crystal	space group	method	mean distance from the Ta site to its 13 nearest neighbours [Å]
TaTi₂Ni₂Si₃ (tantalum titanium nickel silicide)	Pm	PBEsol	2.837